Calculated properties

formula	symmetry	case	method	remark	result
IrNi₅	C2/m	-	PBEsol	doubtful	electronic DOS in a window of about ±0.2 eV centered on the Fermi energy 1.566 states/eV per atom; spin polarisation in the vicinity of the Fermi level -42.26 %
CGeSi₃	Imm2	-	r2SCAN	-	electronic DOS in a window of about ±0.2 eV centered on the Fermi energy 0.040 states/eV per atom
Cr4Zn2CAs	P-3m1	-	WC	-	electronic DOS in a window of about ±0.2 eV centered on the Fermi energy 1.058 states/eV per atom; largest local spin magnetic moment μ_spin 0.000 Bohr magnetons
Zr₃NiO	Cmcm	biaxial ε_∥ = -3%, (001) plane	PBEsol	-	electronic DOS in a window of about ±0.2 eV centered on the Fermi energy 0.622 states/eV per atom; E(ε) − E(0) 29.93 meV/atom; direction-averaged in-plane stress σ_ip (positive for tension) -10.47 GPa
B11 TiAu	P4/nmm	-	r²SCAN-L	-	electronic DOS in a window of about ±0.2 eV centered on the Fermi energy 0.522 states/eV per atom; Fermi-surface average of v_F 3.991 10⁵ m/s
FeCo₄Ni₂	R3m	biaxial ε_∥ = -1.5%, (0001) plane	MGGAC	-	electronic DOS in a window of about ±0.2 eV centered on the Fermi energy 0.784 states/eV per atom; spin polarisation in the vicinity of the Fermi level -68.02 %; largest local spin magnetic moment μ_spin 2.724 Bohr magnetons
ZrRhGa	P-62m	-	vdW-DF-C09	-	electronic DOS in a window of about ±0.2 eV centered on the Fermi energy 0.591 states/eV per atom
Co2Cu3	R-3m	-	r²SCAN+rVV10	-	electronic DOS in a window of about ±0.2 eV centered on the Fermi energy 0.453 states/eV per atom; spin polarisation in the vicinity of the Fermi level -39.57 %; largest local spin magnetic moment μ_spin 1.884 Bohr magnetons
TaNiGa	P-62m	-	SCAN	-	electronic DOS in a window of about ±0.2 eV centered on the Fermi energy 0.401 states/eV per atom
CaAg₆Sn₂	P4/mmm	-	r²SCAN+SOC	-	electronic DOS in a window of about ±0.2 eV centered on the Fermi energy 0.239 states/eV per atom
Hf₃IrHg₂Al₃	P-62m	external pressure of 12 GPa	PBEsol	-	electronic DOS in a window of about ±0.2 eV centered on the Fermi energy 0.325 states/eV per atom
V₂TiZr₂N₅	R3m	under uniaxial strain of -0.75% in the [0001] direction	PBEsol	-	electronic DOS in a window of about ±0.2 eV centered on the Fermi energy 0.507 states/eV per atom; E(ε) − E(0) 0.573 meV/atom; applied uniaxial stress (σ > 0 for tension) -2.265 GPa
ScInGaTiO₆	R3	-	mBEEF	-	electronic DOS in a window of about ±0.2 eV centered on the Fermi energy 0.163 states/eV per atom; spin polarisation in the vicinity of the Fermi level 94.91 %; largest local spin magnetic moment μ_spin 0.892 Bohr magnetons
CaFeNiSi₂	I-4m2	biaxial ε_∥ = -3%, (001) plane	rSCAN	-	electronic DOS in a window of about ±0.2 eV centered on the Fermi energy 0.386 states/eV per atom
UMn₂Ge₂	I4/mmm	-	r2SCAN	-	electronic DOS in a window of about ±0.2 eV centered on the Fermi energy 0.748 states/eV per atom; spin polarisation in the vicinity of the Fermi level -1.43 %; largest local spin magnetic moment μ_spin 3.719 Bohr magnetons
bcc Mo	-	-	TPSS	-	electronic DOS in a window of about ±0.2 eV centered on the Fermi energy 0.606 states/eV per atom; Fermi-surface average of v_F 7.975 10⁵ m/s
SbP	C2/m	at 0.5 GPa	PBEsol	-	electronic DOS in a window of about ±0.2 eV centered on the Fermi energy 0.235 states/eV per atom; Fermi-surface average of v_F 9.489 10⁵ m/s
Ni3N	P6322	+2% biaxial strain in the (10-10) plane	HISS	-	electronic DOS in a window of about ±0.2 eV centered on the Fermi energy 0.333 states/eV per atom; E(ε) − E(0) 7.525 meV/atom; direction-averaged in-plane stress σ_ip (positive for tension) 6.164 GPa
Mg2CoAl	P63/mmc	-	LDA	-	electronic DOS in a window of about ±0.2 eV centered on the Fermi energy 0.751 states/eV per atom
LaCo2GeSb	P4/nmm	-	PBEsol+SOC	-	electronic DOS in a window of about ±0.2 eV centered on the Fermi energy 0.877 states/eV per atom; largest local spin magnetic moment μ_spin 0.695 Bohr magnetons; largest magnitude of the atomic orbital moment μ_L 0.062 Bohr magnetons
YFeC₂	P4/nmm	lattice parameters set to LuFeC₂ values	HSE03	-	electronic DOS in a window of about ±0.2 eV centered on the Fermi energy 0.314 states/eV per atom; spin polarisation in the vicinity of the Fermi level 9.65 %; largest local spin magnetic moment μ_spin 2.053 Bohr magnetons
RhSn₂	I4/mcm	-	PBEsol	-	electronic DOS in a window of about ±0.2 eV centered on the Fermi energy 0.396 states/eV per atom
Hg₃GeS₂Se₂	Cmmm	lattice parameters set to Pb₃GeS₂Se₂ values	HSE06	-	electronic DOS in a window of about ±0.2 eV centered on the Fermi energy 0.208 states/eV per atom
YPdHg	P-62m	-	SCAN	-	electronic DOS in a window of about ±0.2 eV centered on the Fermi energy 0.616 states/eV per atom